DFT results

The neutral V_Sb defect (next to 2 Pd) in Ca2Pd3Sb4 (I4/mmm, no. 139) (36-atom cell, chemical potentials of the pure elements) was studied in rev-vdW-DF2 (remark: doubtful: it includes the strain energy of another functional's geometry), where its formation energy equals 0.88 eV.
The neutral V_S defect (site 6 of 6) in MoS3SeTa (P3m1, no. 156) (calculated in a cell of 36 atoms) was studied in HSE06+D3(BJ), where its density of states within about 0.4 eV of the Fermi level equals 0.207 states/eV per atom.
Within r²SCAN, Li substituting for Ga in Ca3Mg2Ga (C2/m) (1 in 6) is found to have a substitution energy of 0.93 eV.
Ni3Rh2(001) surface (Immm, no. 71) (19.2-Å-thick slab) was studied in PET-OMat-S (machine-learned potential), where its surface energy equals 2.12 J/m².
Within r²SCAN, a sheet of HfTaSe2Te2 (Cm) (2 layers) is found to have a density of states within about 0.2 eV of the Fermi level of 0.454 states/eV per atom.
Within r²SCAN, Mn3Fe4 (I4/mmm) is found to have a formation energy of 0.22 eV per atom.
hexagonal Na3P(10-10) surface (12.8-Å-thick slab) was studied in r²SCAN, where its work function equals 2.99 eV.
Within r²SCAN, the (110) surface of La3Cu (P4/mmm) (7.7 Å film) is found to have a calculated band gap of 0.00 eV.
Within r²SCAN, AuCu2GaTe4 (I-42m, no. 121) is found to have a density of states within about 0.4 eV of the Fermi level of 0.524 states/eV per atom.
Within PBEsol+D3(BJ), Cl6KMgSb (P312, no. 149) (remark: doubtful: it relaxed to a cell whose proportions differ from the given one's by over 8%) is found to have a bulk modulus of 29 GPa.
Within PET-OMat-S (machine-learned potential), BiHSrZn(11-20) surface (P3m1, no. 156) (9.0-Å-thick slab) is found to have a surface energy of 0.43 J/m².
MgTm(110) surface (Pm-3m, no. 221) (5.4-Å-thick slab) was studied in rev-vdW-DF2+U, where its net magnetic moment equals 0.53 μB per atom.
A sheet of HfSSe (C2/m) (3 layers) was studied in r2SCAN+D3(BJ), where its ionization potential equals 6.12 eV.
Ga substituting for Zn in LaPt2Zn2 (I4/mmm) (25% Ga) was studied in r²SCAN, where its density of states within about 0.4 eV of the Fermi level equals 0.474 states/eV per atom.
Ge2IrNi6RuSi6 (R3, no. 146) was studied in SevenNet-l3i5 (machine-learned potential), where its elastic Debye temperature equals 295.2 K.
GePtRh(110) surface (F-43m, no. 216) (4.1-Å-thick slab) was studied in PBEsol, where its surface energy equals 1.89 J/m².
Within WC, AgTa8(110) surface (I4/mmm, no. 139) (13.6-Å-thick slab) is found to have a work function of 4.43 eV.
CoNi3Pt3(11-20) surface (R3m, no. 160) (6.6-Å-thick slab) was studied in GAM (remark: doubtful: it includes the strain energy of another functional's geometry), where its surface energy equals 1.86 J/m².
As2CuMg2O8(001) surface (P-1, no. 2) (12.4-Å-thick slab) was studied in HSE06, where its largest spin moment on one atom equals 0.765 μB.
The Cd_Mg defect in LaMgSn2 (I-42m, no. 121) (1/8 substitution) was studied in HSE06, where its density of states within about 0.4 eV of the Fermi level equals 0.231 states/eV per atom.
AgCr2CuS6Sb (C2, no. 5) was studied in PBEsol, where its bulk modulus equals 59 GPa.
Within AM05, FeMo2O8Rb(10-10) surface (P-3, no. 147) (14.8-Å-thick slab) (remark: not the ground state) is found to have an electron affinity of 4.97 eV.
The Cu_Mn defect in F6MnSn (P-1, no. 2) (1/4 substitution) was studied in BEEF-vdW, where its net spin moment of the cell equals 4.076 μB and its largest spin moment on one atom equals 4.566 μB.
MgHf3Ti2Ni6 (Immm) was studied in PBEsol, where its density of states within about 0.4 eV of the Fermi level equals 0.892 states/eV per atom and its energy of mixing from MgTi5Ni6 and MgHf5Ni6 in the Immm structure equals -1.493 meV/atom.